Computed values

BN (space group F-43m), C on B's site next to O on N's site, charge +1, spin 1/2, about C3v symmetry, nucleus: B with 4 N at 1.55 to 1.60 Å, 2.57 Å from the atom with the most spin, mean of 6 alike by hybrid DFT (HSE06) (remark: in a test radical the isotropic part was over 25% off the all-electron value) → smallest-magnitude principal value of the ¹¹B hyperfine tensor 3.99 MHz, intermediate-magnitude principal value of A(¹¹B) 4.70 MHz, boron-11 HFC principal value (largest in magnitude) 8.51 MHz, core contribution to A_iso(¹¹B) -0.70 MHz